harmonic transition-state theory on r2SCAN+rVV10//rev-vdW-DF2 predicts that the loss of one H atom from adsorbed BHF to the Ir(100) surface, leaving BF* and H* (remark: the same calculation in rev-vdW-DF2 missed its lab check on barriers; the saddle is mainly another motion than the bond's breaking) has a log10(k1/s⁻¹), forward step, T = 200 °C of 12.2, a log10(k1/s⁻¹), forward step, T = 300 °C of 12.2, a log10(k1/s⁻¹), forward step, T = 400 °C of 12.2 and a log10 of the reverse rate coefficient in s⁻¹ per surface site at 300 °C, for unit coverages of the reacting species of -4.1.

harmonic transition-state theory on rev-vdW-DF2 predicts that H₂O₂* → OOH* + H* on Rh(111) already carrying 3.0 × 10¹⁴ CH₂CHCH₂/cm² (1.01 nm² of surface per periodic cell) (remark: this method missed its lab check on clean surfaces' barriers; may be too fast, as any rise to the separated fragments isn't counted; a reactant or product has no intact minimum) has a log10(k1/s⁻¹), forward step, T = 200 °C of 9.5, a log10(k1/s⁻¹), forward step, T = 300 °C of 10.1 and a log10(k1/s⁻¹), forward step, T = 400 °C of 10.5.

harmonic transition-state theory on RPBE//rev-vdW-DF2 predicts that RuOF₄* → RuOF₃* + F* on Ru(0001) already carrying 5.9 × 10¹⁴ CH₃/cm² (1.02 nm² of surface per periodic cell) (remark: the saddle has no imaginary mode on a rigid slab; may be too fast, as any rise to the separated fragments isn't counted) has a log10(k1/s⁻¹), forward step, T = 200 °C of 9.0, a log10(k1/s⁻¹), forward step, T = 300 °C of 9.7 and a log10(k1/s⁻¹), forward step, T = 400 °C of 10.3.